Crystal, Symmetry, Case, Method, Remark, Nearest-neighbor B-Se distance (charge state +5) [Å], Magnitude of the B displacement from its lattice site for defect charge +5 [Å], Nearest-neighbor B-Se distance (charge state +4) [Å], Magnitude of the B displacement from its lattice site for defect charge +4 [Å], Nearest-neighbor B-Se distance (charge state +3) [Å], Magnitude of the B displacement from its lattice site for defect charge +3 [Å]
ordered Mg0.25Zn0.75Se, "P-43m, cubic", "B dopant on a Se site (B_Se), ordered alloy", DD-RSH-CAM, this charge state isn't settled, 1.96, 3.02, 2.05, 2.61, 1.99, 2.44